ZrW₂B₂ (I4/mmm)
functional: DFT (PBEsol)
remark: doubtful: the cell is unstable against strain in DFT
C11: 284.6 GPa
C12: 375.1 GPa
C13: 133.5 GPa
C33: 500.0 GPa
C44: 155.9 GPa

Ba₂BN₂Cl (R-3m)
functional: PET-OMAD-S (machine-learned potential)
C11: 72.16 GPa
C12: 37.28 GPa
C13: 29.16 GPa
C33: 54.56 GPa
C44: -1.56 GPa

MnTl12 (Im-3)
functional: SevenNet-l3i5 (machine-learned potential)
C11: 17.53 GPa
C12: 16.96 GPa
C44: -0.24 GPa

TaCuNi (P6₃/mmc)
functional: PET-OMat-S (machine-learned potential)
remark: doubtful: the cell is unstable against strain in DFT
C11: 223.4 GPa
C12: 223.6 GPa
C13: 115.2 GPa
C33: 312.0 GPa
C44: 38.68 GPa

NaAuZn₂Sn (I4mm)
functional: SevenNet-l3i5 (machine-learned potential)
C11: 32.94 GPa
C12: 33.00 GPa
C13: 41.20 GPa
C33: 93.48 GPa
C44: 9.29 GPa

LiTaSe₂ (P-6m2)
functional: PET-OMat-S+D3(BJ) (machine-learned potential)
C11: 153.4 GPa
C12: 43.13 GPa
C13: 40.68 GPa
C33: 140.0 GPa
C44: -0.15 GPa

Ga₄Al₃NAs₆ (R3m)
functional: PET-MAD-S 1.6 (machine-learned potential)
C11: 58.08 GPa
C12: 120.9 GPa
C13: 36.27 GPa
C33: 163.3 GPa
C44: 30.64 GPa

SrAg2Te2 (P-3m1)
functional: vdW-DF3-opt2
remark: doubtful: the cell is unstable against strain in DFT
C11: 64.29 GPa
C12: 37.88 GPa
C13: 33.03 GPa
C33: 64.79 GPa
C44: -14.25 GPa

Zr₂RhAu (P4/mmm)
functional: PET-MAD-S 1.6 (machine-learned potential)
remark: doubtful: it relaxed to a cell whose proportions differ from the given one's by over 8%
C11: 158.7 GPa
C12: 96.77 GPa
C13: 134.9 GPa
C33: 178.1 GPa
C44: 39.22 GPa

AgSbSn2 (P4/mmm)
functional: PET-MAD-S 1.6 (machine-learned potential)
remark: doubtful: it relaxed to a cell whose proportions differ from the given one's by over 8%
C11: 89.75 GPa
C12: 35.43 GPa
C13: 44.75 GPa
C33: 53.08 GPa
C44: -226.5 GPa

YAg2Zn2 (I4/mmm)
functional: SevenNet-l3i5 (machine-learned potential)
C11: 79.30 GPa
C12: 87.01 GPa
C13: 65.58 GPa
C33: 111.6 GPa
C44: 25.81 GPa

BaSrCdMoO6 (F-43m)
functional: PET-MAD-S 1.6 (machine-learned potential)
C11: 235.2 GPa
C12: 77.99 GPa
C44: -26.41 GPa

MgPd3Co2 (P-3m1)
functional: DFT (PBEsol)
remark: doubtful: the cell is unstable against strain in DFT
C11: 237.2 GPa
C12: 158.4 GPa
C13: 94.15 GPa
C33: 277.1 GPa
C44: 20.66 GPa

WTaCu₂ (P-6m2)
functional: EAM (force field)
remark: doubtful: the cell is unstable against strain in DFT
C11: 110.6 GPa
C12: 220.0 GPa
C13: 59.90 GPa
C33: 221.5 GPa
C44: 28.71 GPa

GaAsO₃ (R3m)
functional: SevenNet-0+D3(BJ) (machine-learned potential)
C11: 173.0 GPa
C12: 106.8 GPa
C13: 31.51 GPa
C33: 115.8 GPa
C44: 1.56 GPa

TaIrNiAl (R3m)
functional: MACE-MPA-0 (machine-learned potential)
remark: doubtful
C11: 191.4 GPa
C12: 234.0 GPa
C44: 76.44 GPa
frequency of the highest optical mode at Γ in the computed cell: 277.4 cm^-1

ScNaSSe (R3m)
functional: PET-MAD-S 1.6 (machine-learned potential)
remark: doubtful: the cell is unstable against strain in DFT
C11: 88.65 GPa
C12: 25.11 GPa
C13: 20.62 GPa
C33: 103.2 GPa
C44: -11.23 GPa

HgSn₄S₅ (R-3m)
functional: MACE-MPA-0 (machine-learned potential)
C11: 44.44 GPa
C12: 84.64 GPa
C13: 51.82 GPa
C33: 74.52 GPa
C44: -65.76 GPa

NaPbSb (F-43m)
functional: DFT (PBEsol)
C11: 38.71 GPa
C12: 26.56 GPa
C44: -4.33 GPa

BeAgAuSiS4 (I-4)
functional: DFT (PBEsol)
remark: doubtful: the cell is unstable against strain in DFT
C11: 111.0 GPa
C12: 80.55 GPa
C13: 70.28 GPa
C33: 103.1 GPa
C44: -63.51 GPa

Ag₃LiS₂ (R-3m)
functional: DFT (LDA)
remark: doubtful: it relaxed to a cell whose proportions differ from the given one's by over 8%
C11: 39.25 GPa
C12: 21.00 GPa
C13: 35.48 GPa
C33: 82.95 GPa
C44: 7.41 GPa

CaBe5As4 (P-3m1)
functional: DFT (PBEsol)
remark: doubtful: the cell is unstable against strain in DFT
C11: 155.7 GPa
C12: 61.30 GPa
C13: 31.43 GPa
C33: 186.2 GPa
C44: -12.94 GPa

Na₂LiAsSe₄ (I-4)
functional: DFT (PBEsol)
remark: doubtful: the cell is unstable against strain in DFT
C11: 38.73 GPa
C12: 21.48 GPa
C13: 18.39 GPa
C33: 25.08 GPa
C44: 10.00 GPa

CsCl-type InLa (Pm-3m)
functional: PET-OMAD-S (machine-learned potential)
C11: 37.36 GPa
C12: 57.02 GPa
C44: 28.50 GPa

PbInFeF₆ (P3m1)
functional: SevenNet-0 (machine-learned potential)
remark: doubtful: the cell is unstable against strain in DFT
C11: 51.08 GPa
C12: 21.11 GPa
C13: 10.04 GPa
C33: 20.32 GPa
C44: -6.29 GPa

SrCu₂Te₂ (P-3m1)
functional: DFT (PBEsol)
remark: doubtful: the cell is unstable against strain in DFT
C11: 86.65 GPa
C12: 45.16 GPa
C13: 35.36 GPa
C33: 86.97 GPa
C44: -71.16 GPa

K₂AgYI₆ (R3)
functional: PET-MAD-S 1.6 (machine-learned potential)
C11: 22.52 GPa
C12: 17.35 GPa
C13: 10.22 GPa
C33: 16.88 GPa
C44: 2.15 GPa

CaS3 (P-421m)
functional: BEEF-vdW
C11: 53.89 GPa
C12: 64.29 GPa
C13: 12.05 GPa
C33: 54.37 GPa
C44: 7.49 GPa
frequency of the highest optical mode at Γ in the computed cell: 445.9 cm^-1

BaSiF₆ (R-3)
functional: DFT (PBEsol)
C11: 30.23 GPa
C12: 4.80 GPa
C13: 2.03 GPa
C33: 43.09 GPa
C44: 15.24 GPa

AgIO₃ (R3m)
functional: SevenNet-0+D3(BJ) (machine-learned potential)
remark: doubtful: the cell is unstable against strain in DFT
C11: 13.16 GPa
C12: 49.29 GPa
C13: 9.23 GPa
C33: 42.62 GPa
C44: -7.39 GPa

Ti₂AlCu (P4/mmm)
functional: N12
remark: doubtful: the cell is unstable against strain in DFT
C11: 144.2 GPa
C12: 75.01 GPa
C13: 95.96 GPa
C33: 155.9 GPa
C44: 113.0 GPa

Rb₂LuGaCl₆ (R-3)
functional: DFT (r2SCAN)
remark: doubtful: the cell is unstable against strain in DFT
C11: 27.94 GPa
C12: 23.67 GPa
C13: 13.27 GPa
C33: 19.98 GPa
C44: -11.79 GPa